Within PBEsol on HSE06 geometries, an O vacancy (charge 0; 5.3 Å into the amorphous HfO2 from the interface; nearest its centre are Hf at 2.0 Å, Hf at 2.0 Å and Hf at 2.1 Å) in a stack of HfO2 film on the Si(001) substrate (remark: atoms' shifts narrowly missed their lab check; one small model of the interface) is found to have an initial-state O 1s core-electron binding energy shift (ΔCEBE) induced by the defect on one atom lying 3.1 Å from its centre, the lower in value of 2 classes at that radius of -0.02 eV, a defect-induced O 1s BE shift without final-state effects (one atom 3.1 Å from the defect center, higher signed value of the 2 site types there) of 0.04 eV, a defect-induced ΔEB(O 1s) (initial state, averaged over 2 atoms 3.2 Å from the defect center) of 0.03 eV, a defect-induced initial-state O 1s CLS of a single atom at 3.4 Å from the centre of the defect of 0.02 eV, a defect-induced initial-state Hf 4f CLS of a single atom at 3.5 Å from the centre of the defect of 0.06 eV and a defect-induced initial-state O 1s CLS of a single atom at 3.5 Å from the centre of the defect of 0.06 eV. Ba on Hf's site next to Nb on Hf's site in monoclinic HfO2 in P21/c (in its lowest form at each charge) was studied in r²SCAN (remark: the supercell may bias an open shell's anisotropy; not checked against measurements), where its dΔE_f/dε for (001) in-plane biaxial strain (positive in tension), q = -2, εF = 0 at the VBM equals -416 meV/% and its dE^f/dε under [100] uniaxial tension, charge state -2, EF = EV equals -192 meV/%.